Computed values

crystal  symmetry  method  modulus of elasticity in shear [GPa]  E-modulus [GPa]
Si₂Se  Ama2  r2SCAN  40  99